Simulation summary

Compound & Case & Theory & Remark & Result \\
\hline
clean Mo(110) surface & reaction MoCl5 → MoCl4* + Cl* at a full inhibitor layer of butylamine (bound by BuNH2 → C4H10N* + ½ H2; 5.9 per nm²), less one molecule per cell,, 1.54 nm² cell, gas at 10 Pa & transition-state theory on rev-vdW-DF2//r²SCAN+rVV10 & not checked against measurements; from a constrained structure, not a true saddle; other bonds change too; the adsorbed precursor is ionized, so this holds only at about one per cell; the rate leaves out the wait in a deeper state, so may be far too fast; the top may be a constrained point on the way into the layer; with estimated vibrations & log10 of the net rate per site in s⁻¹, ignoring competing reactions (250 °C) 3.9; log10 of the net rate per site in s⁻¹, ignoring competing reactions (400 °C) 3.7; log10 of the net rate per site in s⁻¹, ignoring competing reactions (550 °C) 3.1 \\
Cu$_{2}$O(100) with 5.6 bridging OH per 100 Å² (model for the native oxide on copper) & reaction O-H* + Mo(C6H6)2 → O-Mo(C6H6)(C6H6·H)*, 1.43 nm² cell, gas at 10 Pa & transition-state theory on rev-vdW-DF2//r²SCAN+rVV10 & this method missed its lab check on sticking probabilities; a lower path may exist; a structure isn't fully relaxed; the product can fall back, so it assumes a further step that takes 1 s; with estimated vibrations & log10 of the net rate per site in s⁻¹, ignoring competing reactions (150 °C) -14.5; log10 of the net rate per site in s⁻¹, ignoring competing reactions (250 °C) -14.0; log10 of the net rate per site in s⁻¹, ignoring competing reactions (350 °C) -13.7; log10 of the net rate per site in s⁻¹, ignoring competing reactions (450 °C) -13.5 \\
bare C54-TiSi2(001) & reaction MoO2Cl2 → MoOCl2* + O* at a full inhibitor layer of pyridine (bound by pyridine → C5H4N* + H*; 3.8 per nm²), 1.57 nm² cell, gas at 10 Pa & transition-state theory on rev-vdW-DF2//r²SCAN+rVV10 & not checked against measurements; a lower path may exist; from a constrained structure, not a true saddle; the adsorbed precursor is ionized, so this holds only at about one per cell; the product can fall back, so it assumes a further step that takes 1 s; the rate leaves out the wait in a deeper state, so may be far too fast; the slab has a lower form; the top may be a constrained point on the way into the layer; with estimated vibrations & log10 of the net rate per site in s⁻¹, ignoring competing reactions (250 °C) 3.2; log10 of the net rate per site in s⁻¹, ignoring competing reactions (400 °C) -0.6; log10 of the net rate per site in s⁻¹, ignoring competing reactions (550 °C) -3.0 \\
α-cristobalite SiO2(101) with 4.9 NH2 per nm² & reaction BuSH → SBu* + H* (by S-H scission, opening one of the surface's Si-O bonds; BuSH = butanethiol), 1.63 nm² cell, gas at 10 Pa & transition-state theory on rev-vdW-DF2//r²SCAN+rVV10 & this method missed its lab check on sticking probabilities; the product can fall back, so it assumes a further step that takes 1 s; the slab has a lower form; the surface is metastable, as it has a lower form; with estimated vibrations & log10 of the net rate per site in s⁻¹, ignoring competing reactions (150 °C) -31.1; log10 of the net rate per site in s⁻¹, ignoring competing reactions (250 °C) -28.1; log10 of the net rate per site in s⁻¹, ignoring competing reactions (350 °C) -26.0; log10 of the net rate per site in s⁻¹, ignoring competing reactions (450 °C) -24.6 \\
amorphous MoO3 with 4.1 OH per nm² (a model of molybdenum's native oxide) & reaction [C4H9S]* + MoCl5 → Cl* + [C4H9S]MoCl4 at a full inhibitor layer of butanethiol (bound by BuSH + OH* → C4H9S* + H2O; 4.1 per nm²), less one molecule per cell,, 1.46 nm² cell, gas at 10 Pa & transition-state theory on r²SCAN+rVV10 & not checked against measurements; a structure isn't fully relaxed; one patch of a glass that a learned potential made; other bonds change too; with estimated vibrations & log10 of the net rate per site in s⁻¹, ignoring competing reactions (250 °C) 0.3; log10 of the net rate per site in s⁻¹, ignoring competing reactions (400 °C) 0.0; log10 of the net rate per site in s⁻¹, ignoring competing reactions (550 °C) -0.1 \\
a-Si$_{3}$N$_{4}$ with an areal density of 4.3 per nm² for NH$_{2}$ and 4.3 per nm² for NH & reaction [C5HF6O2]* + RuO4 → [C5HF6O2]O2RuO2* at a full inhibitor layer of hexafluoroacetylacetone (enol) (bound by Hhfac + NH2* → C5HO2F6* + NH3; 1.7 per nm²), 1.16 nm² cell, gas at 10 Pa & transition-state theory on HSE06-D3(BJ)//r²SCAN+rVV10 & not checked against measurements; its edge-sharing tetrahedra may be unusually reactive; its electronic state is in doubt; one patch of a glass that a learned potential made; the product can fall back, so it assumes a further step that takes 1 s; the slab has a lower form; with estimated vibrations & log10 of the net rate per site in s⁻¹, ignoring competing reactions (150 °C) -1.1; log10 of the net rate per site in s⁻¹, ignoring competing reactions (250 °C) -0.8; log10 of the net rate per site in s⁻¹, ignoring competing reactions (350 °C) -0.6 \\
clean Ru(0001) surface & reaction Ru(tmm)(CO)3 → C7H5O3Ru* + H* (by C-H scission; Ru(tmm)(CO)3 = tricarbonyl(trimethylenemethane)ruthenium) at a full inhibitor layer of thiophene (bound by thiophene → C4H4S*; 2.5 per nm²), 1.57 nm² cell, gas at 10 Pa & transition-state theory on r²SCAN+rVV10 & not checked against measurements; assumes that the H is carried off; with estimated vibrations & log10 of the net rate per site in s⁻¹, ignoring competing reactions (150 °C) -4.3; log10 of the net rate per site in s⁻¹, ignoring competing reactions (250 °C) -3.7; log10 of the net rate per site in s⁻¹, ignoring competing reactions (350 °C) -3.3 \\
amorphous Al$_{2}$O$_{3}$ with 7.2×10¹⁴ OH/cm² & reaction OH* + phenol → OPh* + H2O, 1.11 nm² cell, gas at 10 Pa & transition-state theory on r²SCAN+rVV10 & this method missed its lab check on sticking probabilities; includes a surface proton's move; one patch of a glass that a learned potential made; other bonds change too; the slab has a lower form & log10 of the net rate per site in s⁻¹, ignoring competing reactions (150 °C) 3.4; log10 of the net rate per site in s⁻¹, ignoring competing reactions (250 °C) 3.4; log10 of the net rate per site in s⁻¹, ignoring competing reactions (350 °C) 2.7; log10 of the net rate per site in s⁻¹, ignoring competing reactions (450 °C) 2.2 \\
amorphous HfO$_{2}$ with 6.7×10¹⁴ OH/cm² & reaction O-H* + HfCl4 → O-HfCl3* + HCl at a full inhibitor layer of bis(dimethylamino)dimethylsilane (bound by SiMe2(NMe2)2 + H* → SiC4H12N* + C2H7N; 1.7 per nm²), 1.19 nm² cell, gas at 10 Pa & transition-state theory on ωB97M-V//r²SCAN+rVV10 & not checked against measurements; one patch of a glass that a learned potential made; other bonds change too; with estimated vibrations & log10 of the net rate per site in s⁻¹, ignoring competing reactions (150 °C) -6.0; log10 of the net rate per site in s⁻¹, ignoring competing reactions (250 °C) -2.4; log10 of the net rate per site in s⁻¹, ignoring competing reactions (350 °C) 0.1 \\
amorphous WO3 with 4.1 OH per nm² (a model of tungsten's native oxide) & reaction RuCpEt(CO)2 → Ru(C5H5)(CO)2* + Et* (RuCpEt(CO)2 = dicarbonyl(cyclopentadienyl)(ethyl)ruthenium), 1.46 nm² cell, gas at 10 Pa & transition-state theory on optB88-vdW//r²SCAN+rVV10 & r2SCAN+rVV10 missed its lab check on sticking probabilities; from a constrained structure, not a true saddle; one patch of a glass that a learned potential made; the product can fall back, so it assumes a further step that takes 1 s; with estimated vibrations & log10 of the net rate per site in s⁻¹, ignoring competing reactions (150 °C) -12.4; log10 of the net rate per site in s⁻¹, ignoring competing reactions (250 °C) -12.7; log10 of the net rate per site in s⁻¹, ignoring competing reactions (350 °C) -12.9; log10 of the net rate per site in s⁻¹, ignoring competing reactions (450 °C) -13.0 \\
NH$_{2}$/OH/NH-terminated amorphous Si$_{2}$N$_{2}$O (1.7, 3.4 and 3.4 groups/nm², respectively) & reaction O-H* + Ru(EtCp)2 → O-Ru(EtCp)* + EtCpH (Ru(EtCp)2 = bis(ethylcyclopentadienyl)ruthenium), 1.18 nm² cell, gas at 10 Pa & transition-state theory on rev-vdW-DF2//r²SCAN+rVV10 & this method missed its lab check on sticking probabilities; its edge-sharing tetrahedra may be unusually reactive; one patch of a glass that a learned potential made; the slab has a lower form & log10 of the net rate per site in s⁻¹, ignoring competing reactions (150 °C) -19.7; log10 of the net rate per site in s⁻¹, ignoring competing reactions (250 °C) -15.1; log10 of the net rate per site in s⁻¹, ignoring competing reactions (350 °C) -12.0; log10 of the net rate per site in s⁻¹, ignoring competing reactions (450 °C) -10.0 \\
amorphous Ta2O5 with 4.7 OH per nm² & reaction Mo(PhEt)2 → Mo(PhEt)* + PhEt (Mo(PhEt)2 = bis(ethylbenzene)molybdenum), 1.27 nm² cell, gas at 10 Pa & transition-state theory on HSE06-D3(BJ)//r²SCAN+rVV10 & r2SCAN+rVV10 missed its lab check on sticking probabilities; a lower path may exist; crowded by its periodic images; from a constrained structure, not a true saddle; one patch of a glass that a learned potential made; the slab has a lower form; with estimated vibrations & log10 of the net rate per site in s⁻¹, ignoring competing reactions (150 °C) -21.4; log10 of the net rate per site in s⁻¹, ignoring competing reactions (250 °C) -15.1; log10 of the net rate per site in s⁻¹, ignoring competing reactions (350 °C) -12.7; log10 of the net rate per site in s⁻¹, ignoring competing reactions (450 °C) -11.2 \\
clean W(110) surface & reaction Hf(OtBu)4 → Hf(OtBu)3* + OtBu* (Hf(OtBu)4 = tetrakis(tert-butoxo)hafnium) at a full inhibitor layer of butanethiol (bound by BuSH → C4H9* + S* + ½ H2; 2.7 per nm²), less one molecule per cell,, 1.48 nm² cell, gas at 10 Pa & transition-state theory on optB88-vdW//r²SCAN+rVV10 & not checked against measurements; from a constrained structure, not a true saddle; the inhibitors move aside, over an unknown barrier; the product can fall back, so it assumes a further step that takes 1 s; with estimated vibrations & log10 of the net rate per site in s⁻¹, ignoring competing reactions (150 °C) -13.7; log10 of the net rate per site in s⁻¹, ignoring competing reactions (250 °C) -14.9; log10 of the net rate per site in s⁻¹, ignoring competing reactions (350 °C) -15.9 \\
GaN(0001) slab in which three of every four top gallium atoms carry OH and the fourth carries H$_{2}$O & reaction O-H* + SiMe3(NMe2) → O-SiMe3* + HNMe2 (SiMe3(NMe2) = (dimethylamino)trimethylsilane), 1.05 nm² cell, gas at 10 Pa & transition-state theory on HSE06-D3(BJ)//r²SCAN+rVV10 & r2SCAN+rVV10 missed its lab check on sticking probabilities; the polar slab has an unscreened field; the saddle may be that of another motion; the slab has a lower form; with estimated vibrations & log10 of the net rate per site in s⁻¹, ignoring competing reactions (150 °C) -15.2; log10 of the net rate per site in s⁻¹, ignoring competing reactions (250 °C) -13.3; log10 of the net rate per site in s⁻¹, ignoring competing reactions (350 °C) -11.9; log10 of the net rate per site in s⁻¹, ignoring competing reactions (450 °C) -10.9 \\
clean TiN(100) surface & reaction [C2H5O]* + Mo(PhEt)2 → [C2H5O]Mo(PhEt)* + PhEt (Mo(PhEt)2 = bis(ethylbenzene)molybdenum) at a full inhibitor layer of ethanol (bound by EtOH → C2H5O* + ½ H2; 6.7 per nm²), less one molecule per cell,, 1.78 nm² cell, gas at 10 Pa & transition-state theory on rev-vdW-DF2//r²SCAN+rVV10 & not checked against measurements; an unconfirmed saddle; the separated products may be too high; with estimated vibrations & log10 of the net rate per site in s⁻¹, ignoring competing reactions (150 °C) -24.6; log10 of the net rate per site in s⁻¹, ignoring competing reactions (250 °C) -20.3; log10 of the net rate per site in s⁻¹, ignoring competing reactions (350 °C) -17.3 \\
bare WC(0001), ending in W & reaction SiMe3(NMe2) → C5H14NSi* + H* (by C-H scission; SiMe3(NMe2) = (dimethylamino)trimethylsilane), 0.88 nm² cell, gas at 10 Pa & transition-state theory on optB88-vdW//r²SCAN+rVV10 & r2SCAN+rVV10 missed its lab check on sticking probabilities; a lower, reacted state exists & log10 of the net rate per site in s⁻¹, ignoring competing reactions (150 °C) 4.4; log10 of the net rate per site in s⁻¹, ignoring competing reactions (250 °C) 4.3; log10 of the net rate per site in s⁻¹, ignoring competing reactions (350 °C) 3.7; log10 of the net rate per site in s⁻¹, ignoring competing reactions (450 °C) 2.9 \\